{"formula": "low-density a-InGaZnO₄ model with ρ = 5.24 g·cm⁻³", "case": "O atom (bonded to 3 In and 1 Ga; 3.43 Å from the defect) at interstitial H (charge -1; as a hydroxyl; nearest metals In at 2.5 Å, In at 2.7 Å, Zn at 2.8 Å, In at 2.8 Å and In at 3.1 Å)", "xc": "DFT-r2SCAN", "remark": "such values missed their lab check; a learned potential made the glass; metals trap two of the electrons, and in HSE06 such forms are almost never as stable as charge +1; includes a lasting rearrangement of the glass", "C_Q (e²qQ/h) of ¹⁷O [MHz]": -2.82, "EFG asymmetry parameter η": 0.43}
{"formula": "a-InGaZnO (In:Ga:Zn = 3:1:2)", "case": "O atom (bonded to 3 In; 2.94 Å from the defect) at interstitial H (charge +1; as a hydroxyl; nearest metals In at 2.6 Å, In at 2.7 Å, Ga at 2.9 Å, In at 3.0 Å and Ga at 3.1 Å)", "xc": "DFT-r2SCAN", "remark": "such values missed their lab check; a learned potential made the glass", "C_Q (e²qQ/h) of ¹⁷O [MHz]": 4.43, "EFG asymmetry parameter η": 0.73}
{"formula": "amorphous Ga2O3", "case": "O atom (bonded to 3 Ga; 3.78 Å from the defect) at an O vacancy holding one H (charge +1; as H on metal; the missing O was bonded to 3 Ga; nearest metals Ga at 1.8 Å, Ga at 2.0 Å, Ga at 2.3 Å, Ga at 3.1 Å and Ga at 3.2 Å)", "xc": "LAK on r2SCAN geometries", "remark": "such values missed their lab check; a learned potential made the glass", "C_Q (e²qQ/h) of ¹⁷O [MHz]": 5.94}
{"formula": "a-InGaZnO (In:Ga:Zn = 4:2:3)", "case": "O atom (bonded to 2 In and 2 Ga; to 2 In and 1 Ga without the defect; 3.50 Å from the defect) at an O vacancy holding one H (charge -1; as H on metal; the missing O was bonded to 1 In, 1 Ga and 1 Zn; nearest metals Ga at 1.4 Å, In at 1.8 Å, Zn at 2.2 Å, In at 3.2 Å and Zn at 3.3 Å)", "xc": "DFT-r2SCAN", "remark": "such values missed their lab check; a learned potential made the glass; it may ionize in a larger cell; metals trap two of the electrons, and in HSE06 such forms are almost never as stable as charge +1", "C_Q (e²qQ/h) of ¹⁷O [MHz]": 2.77, "EFG asymmetry parameter η": 0.55}